[DFT (PBE)] NiO in Fm-3m, cubic, neutral missing O atom (VO), simulation box of 32 atoms (remark: doubtful): mean outward shift of the defect site's first shell of neighbours = -0.162 Å, largest shift of a host atom = 0.162 Å